First-principles data

1. CdSe₃Zn₂ [No. 9], (010) surface plane, film 12.3 angstroms in thickness: HSE valence band maximum below the vacuum level 6.25 eV